Computed values

C5Sc4Ta2 (P-3m1) by r2SCAN => volume 13.2 A^3/atom